{"formula": "orthorhombic Mo₂N₂RuTi(100) slab", "sg": "Imm2", "case": "4.2 Å film", "xc": "r²SCAN+rVV10", "remark": "doubtful: it includes the strain energy of another functional's geometry", "surface formation energy [J m⁻²]": 2.1}
{"formula": "MoSi2-type PdTi₂(110) slab", "case": "11.0 Å film", "xc": "DFT (LDA)", "remark": "doubtful: it includes the strain energy of another functional's geometry", "surface formation energy [J m⁻²]": 2.4}
{"formula": "cubic BiCoTi(110) slab", "sg": "F-43m", "case": "4.2 Å film", "xc": "LAK", "remark": "doubtful: it includes the strain energy of another functional's geometry", "surface formation energy [J m⁻²]": 1.1}
{"formula": "rhombohedral CSSiZn(11-20) slab", "sg": "R3m", "case": "4.9 Å film", "xc": "DFT-PBEsol", "surface formation energy [J m⁻²]": 1.3}
{"formula": "monoclinic IrPtSi₂(010) slab", "sg": "P2₁/m", "case": "7.1 Å film", "xc": "DFT-PBEsol", "surface formation energy [J m⁻²]": 2.2}
{"formula": "trigonal Co₂NiSi₆(10-10) slab", "sg": "P-3m1", "case": "13.0 Å film", "xc": "MACE-MPA-0 (machine-learned potential)", "surface formation energy [J m⁻²]": 1.6}
{"formula": "rhombohedral GaInMgO₄(11-20) slab", "sg": "R3m", "case": "5.0 Å film", "xc": "MACE-MPA-0 (machine-learned potential)", "surface formation energy [J m⁻²]": 1.1}
{"formula": "tetragonal MoNi₄(110) slab", "sg": "I4/m", "case": "12.2 Å film", "xc": "MACE-MPA-0 (machine-learned potential)", "surface formation energy [J m⁻²]": 2.8}